{"formula": "AgZr2(001) surface", "sg": "I4/mmm", "case": "slab thickness = 17.9 Å", "xc": "optB88-vdW", "density of states within about 0.2 eV of the Fermi level [states/eV per atom]": 1.050}
{"formula": "BiIn", "case": "(100) surface slab, ~7 Å thick, outermost Bi replaced by P", "xc": "DFT-PBE", "ionization potential [eV]": 4.41}
{"formula": "Al3Ni2Co(10-10) surface", "sg": "P-3m1", "case": "slab thickness = 14.0 Å", "xc": "DFT-PBEsol", "surface energy [J/m²]": 2.24}
{"formula": "V3NbO8", "sg": "Cmmm", "case": "neutral O vacancy (Vac_O) (site 3 of 3), periodic cell with 24 atoms", "xc": "DFT-r2SCAN", "density of states within about 0.4 eV of the Fermi level [states/eV per atom]": 0.274, "spin polarisation near the Fermi level [%]": 99.65, "net spin moment of the cell [μB]": 10, "largest spin moment on one atom [μB]": 1.361}
{"formula": "NiPtSi2", "sg": "P4mm", "xc": "PET-OMat-S (machine-learned potential)", "volume [Å³ per atom]": 13.3}
{"formula": "AlYSi(110) surface", "sg": "Cmcm", "case": "slab thickness = 7.4 Å", "xc": "DFT-PBEsol", "work function [eV]": 3.95}
{"formula": "MgMnO2", "sg": "C2/m", "case": "neutral Mn-on-Mg antisite, 32-atom cell", "xc": "DFT-PBEsol", "net spin moment of the cell [μB]": 4.999, "largest spin moment on one atom [μB]": 4.361}
{"formula": "ordered PtGe0.5Si0.5(010) surface", "sg": "P2_1/m", "case": "slab thickness = 7.4 Å", "xc": "PET-OMAD-S (machine-learned potential)", "surface energy [J/m²]": 1.50}